Simulation summary

* InGaZnO₄ with an amorphous structure, O atom (bonded to 2 Ga and 1 Zn; 2.62 Å from the defect) at an O vacancy holding two H (charge +2; as one H on metal and a hydroxyl; the missing O was bonded to 1 In and 2 Ga; nearest metals Ga at 1.9 Å, Ga at 2.1 Å, In at 2.3 Å, Zn at 2.9 Å and Zn at 3.1 Å): r2SCAN (remark: not checked against measurements; a learned potential made the glass; includes a lasting rearrangement of the glass; without the cell's charged background, about 0.2 eV higher per unit of positive charge; with the core hole its sign may differ) initial-state O 1s binding-energy shift (relative to its element's mean in the defect-free film) -0.48 eV, initial-state O 1s binding-energy shift (relative to the same atom without the defect) -0.17 eV